{"compound": "interstitial O near the interface of amorphous SiO2 on amorphous InGaZnO4 (model 2)", "system": "d = 0.4 Å from interface 2 into a-SiO2, bonding: 2 O (q = +2), 1 Si + 2 Zn (q = -2)", "method": "TASK", "remark": "one site in one model; the same calculation in HSE06 missed its lab check", "transition level above valence band of amorphous InGaZnO4 (+2/+1) [eV]": 0.00, "transition level above valence band of amorphous InGaZnO4 (+1/0) [eV]": 0.26}
{"compound": "an O vacancy with added Se near the interface of amorphous Al2O3 on amorphous InGaZnO4", "system": "0.2 Å into the amorphous InGaZnO4 from interface 1", "method": "DFT-r2SCAN", "remark": "one site in one model; a metastable level in HSE06; the glass itself may hold the carrier; the passivant doesn't stay bonded at the defect; includes a wider rearrangement of the stack; an unsure charge correction; its depth differs with its charge; the same calculation in HSE06 missed its lab check", "transition level above valence band of amorphous InGaZnO4 (+6/+5) [eV]": 0.48, "transition level above valence band of amorphous InGaZnO4 (+3/+2) [eV]": 0.53}